Calculated properties

formula & space group & system & functional & remark & result \\
\hline
additional phosphorus atom in the amorphous Ta$_{36}$Si$_{14}$N$_{50}$ matrix & - & relaxed from the largest voids, mean over sites & DFT-r2SCAN & not checked against measurements; a learned potential made the glass; the glass settled further at some sites; an estimate, as the glass settled further at some sites & solution energy (against bulk P) 0.46 eV \\
single titanium adatom at an A-type step, with its square microfacet, on Hf(0001) & - & - & transition-state theory on PBEsol & the same calculation in r2SCAN+rVV10 missed its lab check on barriers & rate per path of descending the step by a hop (25 °C) 4e-13 s⁻¹; rate per path of descending the step by a hop (100 °C) 3.6e-08 s⁻¹; rate per path of descending the step by a hop (250 °C) 0.016 s⁻¹; rate per path of descending the step by a hop (400 °C) 21 s⁻¹ \\
adsorbate-free Mo (110) facet & - & C atom (bonded to 3 H and Si; one of 3 alike) of intact adsorbed SiMe3(OH), coverage 0.89 per nm² & r2SCAN on r2SCAN+rVV10 geometries & - & Bader charge of C (ground state) -0.78 e; Bader charge of C (with the core hole, counting its charge) -1.46 e; adsorbate's gain of Bader electrons with the core hole (which overstates the charge transfer) 0.32; range of the initial-state C 1s shifts over the like atoms (highest less lowest) 0.22 eV \\
H-terminated Si(100)-(2×1) (one H per dimer atom) & - & band of the C-C stretch of CH bonded to two C (mixed with the bend of CH bonded to two C; the highest in wavenumber of 4 such; 2 modes per cell) at the reacting site after the step Si-H* + SiPh(OMe)3 → Si-SiPh(OMe)2* + MeOH, 1.2 nm² cell & r2SCAN+rVV10 & the product may have lower forms & harmonic wavenumber (intensity-weighted mean) 1621 cm-1; harmonic wavenumber with D in place of H 1584 cm-1 \\
a Ru vacancy in a stack of amorphous Al2O3 between Ru(0001) electrodes & - & 4.2 Å inside the electrode from interface 1, at a site bonded to 12 Ru, 10.5×10¹³ per cm² & DFT-r2SCAN & one site in one model; only its sign was checked against measurements & shift of the electron barrier (positive if the effective work function rises) 0.00 eV \\
clean C54-TiSi$_2$(001) & - & surface Ti atom (bonded to 8 Si, and to F of the adsorbate; 0.1 Å above the adsorbate-free surface's top heavy atom) beside reacted CF2 (split into CF (on Si and Ti) and F (on Ti)), coverage 0.64 per nm² & RPBE ΔSCF on r2SCAN+rVV10 geometries & its lab check passed, but had no case like this; the thin slab distorts; the surface is metastable, as it has a lower form; its calibration, in a metal, may not carry over; other products may be lower & core-level Ti 2p3/2 binding energy (from the Fermi level, calibrated to one measured line) 454.53 eV \\
Al(CH$_3$)$_2$ on the Al-terminated (110) surface of D0₂₃ ZrAl$_3$ & - & - & rev-vdW-DF2 & some starts fell apart, so it may be short-lived & shortest bond from adsorbate Al to surface Al 2.66 Å; shortest bond from adsorbate Al to surface Zr 2.79 Å; shortest bond from adsorbate C to surface Al 2.18 Å; longest Al-C bond length within the adsorbate 2.25 Å; C-H bond length within the adsorbate 1.10 Å \\
Ga-doped polar orthorhombic ZrO$_2$ (Pca2₁) with Ga on 6.25% of cation sites and charge-compensating vacancies on 1.56% of O sites & - & clamped to the polar phase's (001) plane at -1% biaxial strain, in its own lowest orientation, one quasi-random Zr30Ga2O63 cell & r2SCAN+rVV10 & not checked against measurements & energy relative to the polar Pca21 film 0.0 meV per formula unit \\
Ti_4 cluster on monolayer MoSe$_2$ & - & - & r2SCAN+rVV10 & this method missed its lab check; reactions weren't searched for, so a lower one may exist & energy of a form that breaks surface bonds, relative to the lowest intact form -5.22 eV \\
reaction Ni(dmap)2* → Ni(CH3N(CH3)CH2C(CH3)O)(dmap)* + H* on Al-terminated NiAl(100) & - & dmap: 1-dimethylamino-2-propoxide & RPBE//rev-vdW-DF2 & the barrier may be too low, as DFT didn't follow the whole path & energy of the transition state relative to the gas-phase reactant -2.29 eV \\
CH$_3$ on the Mo/Si-terminated (110) surface of tetragonal MoSi$_2$ & - & - & optB88-vdW//rev-vdW-DF2 & the same calculation in rev-vdW-DF2 missed its lab check & adsorption energy (negative if bound) -2.00 eV; formation energy (against CH4(g) and H2(g)) 0.41 eV \\
reconstructed amorphous InGaZnO$_4$ with OH, then OH replaced by F at 3.4 per nm² & - & recoil ejection of InF from the surface, kick along the outward normal to the group InF as a whole, which has 4 In-O and 1 In-F bonds to the surface and whose In lies 1.99 Å below the highest atom, 1.16 nm² cell at 0 K, one trajectory after a recoil of 8.959 eV & r2SCAN molecular dynamics & may be off, as the trajectory didn't conserve energy well; a learned potential made the glass & angle of its flight from the normal (as the InF2(OH) comes clear) 43 degrees; kinetic energy of its lateral motion (as the InF2(OH) comes clear) 0.26 eV; kinetic energy of its rotation and vibration (as the InF2(OH) comes clear) 0.66 eV; kinetic energy of the slab (as the InF2(OH) comes clear) 1.28 eV; largest displacement in the slab (as the InF2(OH) comes clear) 1.13 Å \\
amorphous In-Zn oxide (In:Zn = 5:1) & - & O atom (bonded to 3 In and 1 Zn; 3.94 Å from the defect) at an O vacancy (charge 0; the missing O was bonded to 3 In; nearest metals In at 1.6 Å, In at 1.9 Å, In at 2.1 Å, In at 3.6 Å and In at 3.6 Å) & DFT-r2SCAN & not checked against measurements; a learned potential made the glass; with the core hole its sign may differ & initial-state O 1s binding-energy shift (relative to its element's mean in the defect-free film) -0.76 eV; initial-state O 1s binding-energy shift (relative to the same atom without the defect) -0.07 eV \\
bare monoclinic ZrO2(-111) & - & surface O atom (bonded to H and 2 Zr; 0.1 Å above the adsorbate-free surface's top heavy atom) beside reacted EtCOOH (split into C3H5O2 (on Zr) and H (on O)), coverage 0.75 per nm² & PBEsol ΔSCF on r2SCAN+rVV10 geometries & its lab check passed, but had no case like this; other products may be lower & core-level O 1s binding energy (from the vacuum level of the adsorbate-free surface, calibrated to one measured line) 536.90 eV; core-level O 1s binding-energy shift (relative to the substrate's own line) 1.56 eV \\
monoclinic HfO$_2$ & - & Si dopant on a Hf site next to a Ta dopant on a Hf site, in its lowest form at each charge & DFT-HSE06 & not checked against measurements & transition level above valence band (0/-1) 4.75 eV; pressure coefficient of the transition level's height above the valence band (0/-1) 33 meV/GPa; pressure coefficient of the transition level's depth below the conduction band (0/-1) -32 meV/GPa \\
CH$_2$C(O)CHC(O)O/Rh(100) & - & - & rev-vdW-DF2 & - & net Bader charge on the adsorbate -1.16 e; work function change on adsorption (one adsorbate per 1.16 nm²) -0.23 eV; highest harmonic wavenumber of the adsorbate 3087 cm-1 \\
indium gallium oxide (amorphous, 1 In per 1 Ga) & - & O atom (of those within 4 Å) whose 1s level changes most at an O vacancy (charge 0) & LAK ΔSCF on r2SCAN geometries & not checked against measurements; a learned potential made the glass; some sites may ionize in a larger cell; some sites aren't minima in HSE06; some sites include a lasting rearrangement of the glass & core-level O 1s binding-energy shift (relative to its element's mean in the defect-free film, mean over 32 sites) -0.07 eV; core-level O 1s binding-energy shift (relative to its element's mean in the defect-free film, lowest of 32 sites) -0.93 eV; core-level O 1s binding-energy shift (relative to its element's mean in the defect-free film, highest of 32 sites) 1.20 eV; scatter (1σ) of the core-level O 1s binding-energy shift (over 32 sites) 0.51 eV; core-level O 1s binding-energy shift (relative to its element's mean in the defect-free film, mean over the 5 sites where it's bonded to 3 Ga) 0.85 eV; core-level O 1s binding-energy shift (relative to its element's mean in the defect-free film, mean over the 11 sites where it's bonded to 2 In and 1 Ga) -0.31 eV \\
the gas-phase protolysis Rh(CH2CHCH2)3 + CH3SH → Rh(CH2CHCH2)2(CH3S) + CH3CHCH2 & - & - & PW6B95-D3(BJ)//ωB97X-D3(BJ) & the same calculation in ωB97M-V missed its lab check on transition metals' reaction enthalpies & reaction enthalpy at 298 K -22.9 kJ/mol \\
Nb & Im$\bar{3}$m, no. 229 & freestanding 1.17 nm thick membrane with (110) surface orientation, made, 5 atomic layers, with 6.4 N atoms/nm² adsorbed in an ordered layer on the top face & PBEsol on rescaled r2SCAN geometries & functionals differ widely on its moments & largest atomic magnetic moment 0.00 μB \\
α-cristobalite SiO2(101) with 4.9 single silanols per nm² & - & reaction O-AlH2(NEtMe2)* + NH3 → O-AlH(NH2)(NEtMe2)* + H2 (co-reactant's ligand exchange; following O-H* + AlH3(NEtMe2) → O-AlH2(NEtMe2)* + H2; the grafted Al is bonded to one O of the surface), 1.63 nm² cell & r2SCAN+rVV10 & - & length of the new Al-N bond in the product 1.85 Å; length of the new H-O bond in the product 1.04 Å \\
w-AlN & - & Hf dopant on an Al site next to a Ti dopant on an Al site, charge -1, spin 3/2, about C1 symmetry, nucleus: N with 4 Al at 1.87 to 1.92 Å, 3.53 Å from the atom with the most spin & DFT-HSE06 & the ground state is unsure & isotropic ¹⁴N hyperfine coupling a 4.78 MHz; axial ¹⁴N hyperfine coupling b (A∥ = a + 2b) 0.47 MHz; quadrupole coupling eQVzz/h of ¹⁴N -0.19 MHz; field-gradient asymmetry η 0.18; net spin on the atom (in its Voronoi cell) 0.042 electrons; net s spin on the atom (in its PAW sphere) 0.005 electrons \\
beta-Si$_3$N$_4$ & P6$_3$/m, no. 176 & vacant N site next to a H interstitial, on the N site with 3 Si neighbours at a mean 1.74 Å, net spin 0 μB at charge 0 and 1 μB at charge -1, in a metastable form at charge 0 & DFT-r2SCAN & one charge is never the lowest (negative U); this method missed its lab check & transition level above valence band (0/-1) 3.18 eV; transition level below conduction band (0/-1) 1.81 eV \\
C1 Si1 & P6$_3$mc, no. 186 & oxygen on the carbon sublattice at the C core of a vacancy-type Frank partial, 4H polytype, Burgers vector 1/4[0001], line along ⟨11-20⟩, fault plane (0001), lowest core structure found, one defect per 12.3 Å of line & HSE06 on r2SCAN geometries & the same calculation in r2SCAN missed its lab check in Si & binding energy to the dislocation (positive if they attract, Fermi level 0.74 eV above the valence band) 1.29 eV; binding energy to the dislocation (positive if they attract, Fermi level 2.27 eV above the valence band) 3.35 eV \\
zincblende InAs & - & Cd dopant on an In site, charge -1 & DFT-r2SCAN & - & displacement of Cd from the lattice site 0.00 Å \\
gaseous AlMe2(iPr-amd) & - & name: (N,N'-diisopropylacetamidinato)dimethylaluminium & G0W0@ωB97X-D3(BJ)//ωB97X-D3(BJ) & not checked against measurements & binding energy of occupied level 8 (counted from the highest, with levels of like energy grouped) 12.6 eV; binding energy of occupied level 9 (counted from the highest, with levels of like energy grouped) 12.9 eV; binding energy of occupied level 10 (counted from the highest, with levels of like energy grouped) 13.0 eV; binding energy of occupied level 11 (counted from the highest, with levels of like energy grouped) 13.1 eV; binding energy of occupied level 12 (counted from the highest, with levels of like energy grouped) 13.8 eV; binding energy of occupied level 13 (counted from the highest, with levels of like energy grouped) 14.4 eV \\
the gas-phase protolysis TaH3Cp2 + HBr → TaH3CpBr + CpH & - & - & r2SCAN-D4//ωB97X-D3(BJ) & the same calculation in ωB97M-V missed its lab check on transition metals' reaction enthalpies & reaction enthalpy at 298 K 59.8 kJ/mol \\
solid Al2Cu2(OiPr)10 & - & molecular crystal, space group P21/c, 2 formula units per primitive cell, an ordered model of a disordered crystal & rev-vdW-DF2 & - & shortest intermolecular Al-C contact 4.35 Å \\
wurtzite GaN & - & Ca dopant on a Ga site next to a P dopant on a N site, net spin 1 μB at charge +2 and 0 μB at charge +1, in a metastable form at charge +2 & HISS & it has rearranged away from the named sites; one charge is never the lowest (negative U) & mass-weighted displacement ΔQ between the charge states (+2/+1) 2.15 amu^½ Å; largest displacement of an atom between the charge states (+2/+1) 0.16 Å \\
an extra Sr atom in phosphosilicate glass with one P to eight Si & - & charge +2, mean over cells' lowest sites & DFT-r2SCAN & the glass is a bond-switching model & Bader charge of Sr 1.73 e; net spin moment 0.0 μB \\
Pca2₁ Hf$_{0.5}$Zr$_{0.5}$O$_2$ with Mg on 3.12% and W on 3.12% of the cation sites & - & stress-free, one quasi-random Hf15Zr15MgWO64 cell, uniform polarization reversal with the polar and spacer layers swapping roles & DFT (LDA) & the same calculation in r2SCAN+rVV10 missed its lab check; another path to the same state is lower; real films switch at far lower fields & intrinsic coercive field from the path's steepest slope (forward) 17.0 MV/cm; intrinsic coercive field from the path's steepest slope (backward) 15.3 MV/cm \\
cleavage of the Si–Si bond in the Si cluster model Si(SiH$_3$)$_2$(OH)-SiH$_3$ by aqueous OH⁻ & - & 2 further explicit waters, etchant at 1 mol/L, associative path & ωB97M-V/SMD//B3LYP-D4 & this method missed its lab check; the change with temperature is unreliable & Gibbs energy barrier at 80 °C (largest rise from the reactants or any minimum reached first) 56.3 kJ/mol; log10 of the Eyring rate per bond in s⁻¹ (80 °C, 1 mol/L of etchant) 4.5 \\
interstitial H in amorphous In-Hf oxide (In:Hf = 5:1) & - & charge +1, as a hydroxyl whose O is bonded to Hf at 2.04 Å, In at 2.14 Å, with the next O 1.44 Å from H & DFT-r2SCAN & a learned potential made the glass; this method's wavenumbers just missed their lab check & harmonic O-H stretch wavenumber 2650 cm-1; O-H bond length 1.015 Å; Bader charge of H 0.63 e \\